Calculations on SiCoGe (space group Pnma) with LAK yield a density of states within about 0.4 eV of the Fermi level of 0.564 states/eV per atom. Calculations on Zr₈Cu₂FeNi (space group P422, #89) with GGA-PBEsol yield a density of states within about 0.4 eV of the Fermi level of 1.213 states/eV per atom. With r²SCAN, we obtain for CoAu2Cu3Sn6 (space group P3m1) a density of states within about 0.4 eV of the Fermi level of 0.411 states/eV per atom. With r²SCAN, we obtain for VSnS₃Se (space group Ima2, #46) (under biaxial strain of -2% in the (001) plane) a density of states within about 0.4 eV of the Fermi level of 0.460 states/eV per atom, a spin polarisation near the Fermi level of 72.30 %, a largest spin moment on one atom of 1.200 μB, an energy relative to the unstrained cell of 4.341 meV/atom and a mean in-plane stress, positive in tension of -1.529 GPa. Calculations on FeNi2Se4 (space group C2/m) (spins up-up-down) with BLYP yield a density of states within about 0.4 eV of the Fermi level of 0.781 states/eV per atom, a spin polarisation near the Fermi level of -5.99 % and a largest spin moment on one atom of 1.204 μB. With HSE, we obtain for Sr₃Rh₇Cu₂ (space group R-3m, #166) (pressurized to 10 GPa) a density of states within about 0.4 eV of the Fermi level of 0.607 states/eV per atom. Calculations on HfZr₂VN₄ (space group Cm, #8) (+1.5% [100] uniaxial strain, lateral dimensions fixed) with HSE yield a density of states within about 0.4 eV of the Fermi level of 0.187 states/eV per atom and a largest spin moment on one atom of 1.925 μB. Calculations on Sr₂PtAuAl₁₂ (space group I4/mmm, #139) with HSE yield a density of states within about 0.4 eV of the Fermi level of 0.213 states/eV per atom. With GGA-PBEsol, we obtain for Pb₂YFe₃O₈ (space group P4/mmm, #123) a density of states within about 0.4 eV of the Fermi level of 0.411 states/eV per atom, a spin polarisation near the Fermi level of -59.43 % and a largest spin moment on one atom of 3.031 μB. With r2SCAN+rVV10, we obtain for CoAuAgIn (space group I-4m2) (at 3 GPa) (remark: doubtful) a density of states within about 0.4 eV of the Fermi level of 0.375 states/eV per atom and a largest spin moment on one atom of 1.891 μB. With GGA-PBEsol, we obtain for Ag5Cu4Ge2Sb (space group P3m1) (on the lattice of Ni5Cu4Ge2Sb) a density of states within about 0.4 eV of the Fermi level of 0.241 states/eV per atom. With r2SCAN-L, we obtain for Cr₃AgSe₈ (space group C2/m, #12) (nonmagnetic calculation) a density of states within about 0.4 eV of the Fermi level of 0.772 states/eV per atom. Calculations on Au8Zn2Mg (space group C2/m) (on the lattice of Au8Zn2Ga) with HISS yield a density of states within about 0.4 eV of the Fermi level of 0.217 states/eV per atom. With LDA, we obtain for MnCoNi2 (space group Pmmm) (+0.75% biaxial strain in the (001) plane) a density of states within about 0.4 eV of the Fermi level of 1.379 states/eV per atom and a largest spin moment on one atom of 2.586 μB. With SG4, we obtain for Rh₄NiAuZn₆ (space group I4/mmm, #139) a density of states within about 0.4 eV of the Fermi level of 0.465 states/eV per atom. Calculations on URuB₄ (space group Cmmm, #65) (+1% [001] uniaxial strain) with HSEsol yield a density of states within about 0.4 eV of the Fermi level of 0.352 states/eV per atom.